compound, system, theory, lowest Wiberg bond order from Ce to the ligand's carboxyl O, highest Wiberg bond order from Ce to the ligand's carboxyl O, lowest Wiberg bond order from Ce to water, highest Wiberg bond order from Ce to water
[Ce(C2H3O2)3(H2O)4] dissolved in water, "distorted tricapped trigonal prismatic, doublet, ligand bound by 5 carboxyl O; ligand, in any protonation state: acetate", ωB97M-V/SMD//B3LYP-D4 with no outer waters, 0.27, 0.43, 0.25, 0.30